Crystal; Symmetry; Theory; Magnetic moment [μ_B/atom]
MoCr14O24; P-1; r2SCAN+U; 0.00
CrCaO3; C2/c; r2SCAN+U; 0.00
LiCa2FeN2; P42/mnm; r²SCAN; 0.00
CrAgSrSe3; P21/m; r²SCAN; 0.50
InSc; Cmcm; r²SCAN; 0.20
KMoS2O8; P-3; r2SCAN+U; 0.25
MoTaCrO6; C2/c; r2SCAN+U; 0.56
PtCo4Sc5; P4/mmm; r²SCAN; 0.12
SnUTl2Te4; P2/m; r2SCAN+rVV10; 0.00
K2MnS2; Ibam; r2SCAN+rVV10; 0.00
Ni2PbGeO6; R3; r2SCAN+U; 0.00
Y2FePt4Si3; P-4m2; r²SCAN; 0.00